Calculated properties

Task: estimate the r2SCAN meta-GGA result for GaAs (gallium(III) arsenide) (F-43m) (under a constant hydrostatic pressure of 4 GPa, in shear on (111) along [11-2], other stresses relaxed, stress and strain counted from the hydrostatic state).
Answer: strain along the plane normal under 21% shear 0.0 %, strain along the plane normal under 24.5% shear -0.1 %, strain along the plane normal under 28% shear -0.4 %, strain along the plane normal under 31.5% shear -0.8 %, strain along the plane normal under 35% shear -1.2 % and strain along the plane normal under 38.5% shear -1.6 %

Task: estimate the r2SCAN meta-GGA result for an ordered alloy with Y on 1 of 2 Al sites in AlN (P63mc) (wurtzite structure, neutral AlYN2 cell of symmetry P3m1, Y fills whole (0001) planes, in shear on (10-10) along [-12-10], other stresses relaxed).
Answer: strain along the plane normal under 15.7% shear 2.7 %, strain along the plane normal under 17.5% shear 3.2 % and strain along the plane normal under 21% shear 4.1 %

Task: estimate the r2SCAN meta-GGA result for ZrB2 (zirconium boride) (P6/mmm) (AlB2-type structure, in shear on (0001) along [2-1-10], other stresses relaxed).
Answer: strain along the plane normal under 1.4% shear 0.0 %, strain along the plane normal under 3.5% shear 0.2 %, strain along the plane normal under 7% shear 0.7 %, strain along the plane normal under 10.5% shear 1.4 %, strain along the plane normal under 14% shear 2.6 % and strain along the plane normal under 17.5% shear 3.9 %

Task: estimate the r2SCAN meta-GGA result for an ordered alloy formed by replacing 1 out of every 32 Si atoms with B in Si (elemental silicon) (Fd-3m) (neutral Si31B cell of symmetry I-43m, in shear on (111) along [11-2], other stresses relaxed).
Answer: strain along the plane normal under 21% shear -0.2 %, strain along the plane normal under 24.5% shear -0.3 %, strain along the plane normal under 28% shear -0.4 %, strain along the plane normal under 31.5% shear -0.7 % and strain along the plane normal under 35% shear -0.9 %